First-principles data

According to r2SCAN meta-GGA, the 19 O atoms (those within 4 Å of the defect) at an O vacancy holding one H (charge -1; as H on metal; the missing O was bonded to 3 In and 1 Ga; nearest metals Zn at 1.4 Å, In at 1.8 Å, In at 2.3 Å, Ga at 3.0 Å and Ga at 3.5 Å) in a-InGaZnO$_4$ (low density, 5.53 g/cc) (remark: not checked against measurements; a learned potential made the glass; metals trap two of the electrons, and in HSE06 such forms are almost never as stable as charge +1; includes a lasting rearrangement of the glass; without the cell's charged background, about 0.2 eV higher per unit of positive charge) has a mean initial-state O 1s binding-energy shift (relative to the same atoms without the defect) of -0.01 eV.
At the optB88-vdW//rev-vdW-DF2 level, MoO$_2$Cl* → MoOCl* + O* on the Si-terminated Mo$_3$Si(110) surface (remark: this method puts whole depositions too far uphill) shows a reaction energy (each species adsorbed separately) of 0.12 eV.
According to HSE06 + Boltzmann transport with a constant mean free path, TaPt3 in P21/m (r2SCAN structure, axes a < b < c) (remark: the same calculation in r2SCAN missed its lab check; a component's sign depends on the scattering that is assumed; so anisotropic that a polycrystal's value can lie far from the mean) has an ordinary weak-field Hall coefficient at 295 K (negative if electron-like) (averaged over directions) of -5.73 ×10⁻¹⁰ m³/C.
According to r2SCAN meta-GGA, an O atom (bonded to 2 In, 1 Ga and 1 Zn; 3.78 Å from the defect) at interstitial H (charge +1; as a hydroxyl; nearest metals Ga at 2.3 Å, Zn at 2.5 Å, In at 2.7 Å, Ga at 2.7 Å and Zn at 2.8 Å) in a-InGaZnO (In:Ga:Zn = 2:1:1) (remark: not checked against measurements; a learned potential made the glass; without the cell's charged background, about 0.2 eV higher per unit of positive charge; with the core hole its sign may differ) has an initial-state O 1s binding-energy shift (relative to its element's mean in the defect-free film) of 0.30 eV and an initial-state O 1s binding-energy shift (relative to the same atom without the defect) of 0.07 eV.
At the r2SCAN meta-GGA level, a free-standing 3.13 nm thick (001) film of MoSi2 in I4/mmm (24 atomic layers, both faces Si-terminated and cut 1.29 Å above the next Mo layer, 300 K, current along [010], by projection on atomic spheres) shows a share of the ballistic conductance carried by surface states (over 75% of their weight within 5 Å of the surface) of 38 %.
At the harmonic transition-state theory on RPBE//rev-vdW-DF2 level, the reaction H$_2$O* + Cl* → HCl* + OH* on Al-terminated θ-CuAl$_2$(001) (remark: a lower minimum lies just before the saddle) shows a log10 of the forward rate constant in s⁻¹ (200 °C, per site at unit coverages) of 4.9, a log10 of the forward rate constant in s⁻¹ (300 °C, per site at unit coverages) of 6.1 and a log10 of the forward rate constant in s⁻¹ (400 °C, per site at unit coverages) of 6.9.
According to ωB97M-V/C-PCM//B3LYP-D4, the aqueous oxidation of the Si-Si bond of Si(OH)-Si under the dimer of a nine-atom cage cut from Si(100) and capped with H (a cluster model of silicon) by H2O2 (3 further explicit waters, etchant at 1 mol/L, multistep oxidation) (remark: this method missed its lab check) has a Gibbs energy barrier at 25 °C (largest rise from the reactants or any minimum reached first) of 97.7 kJ/mol and a log10 of the Eyring rate per bond in s⁻¹ (25 °C, 1 mol/L of etchant) of -4.3.
At the PBE0-D3(BJ)//ωB97X-D3(BJ) level, the electron-impact fragmentation of AlI$_2$ gas into the cation AlI⁺ and the atomic anion I⁻ (remark: not checked against measurements) shows a thermochemical threshold energy at 0 K of 7.51 eV.